compound, case, method, remark, Bader charge of the attacked P [e], Bader charge of the leaving O [e], Bader charge of the molecule's Br [e], Bader charge of the transferred H [e]
borophosphosilicate glass with three B and two P to 14 Si (modelled as Si28B6P4O75), "reaction P-O + HBr → P-Br + H-O of one molecule with one P-O bond, at one 1.58 Å bond picked for a low transition state and for a low product, with the attacked P bonded to 4 O, and the leaving O to 1 P and 1 Si at an angle of 137° to the bond, at the transition state", r²SCAN+rVV10, the glass is a bond-switching model; other bonds change too; the highest of 2 saddles; a higher saddle may lie on the way, 3.37, -1.50, -0.38, 0.68